First-principles data

| formula | symmetry | functional | remark | result |
|---|---|---|---|---|
| AcTc2Ge2 | I4/mmm | r2SCAN | - | crystal density 9.24 g/cm3; ΔE vs. competing phases 79 meV per atom; cohesive energy 5.19 eV/atom; total DOS at the Fermi energy 0.56 per eV per atom |
| Pt4Br7F9(100) surface | Pm | r2SCAN+rVV10 | from the mean of two unlike faces | E_vac − E_CBM (semilocal DFT) 6.66 eV; IE (semilocal DFT) 7.38 eV |
| ScTi4N4 | C2/c | r2SCAN | - | formation energy per atom -1.84 eV/atom |
| HgBe7Te8 | C2 | r2SCAN | - | bulk modulus K 56 GPa |